First-principles data

rhombohedral germanium monotelluride by BLYP → bulk modulus 13 GPa; vs expt.: bulk modulus 49.9 GPa
tetragonal Ti2ZnGa (P4/mmm, tetragonal) by r2SCAN → bulk modulus 117 GPa
rhombohedral Mg2Ir3Ge (R-3m, rhombohedral) by r2SCAN → bulk modulus 184 GPa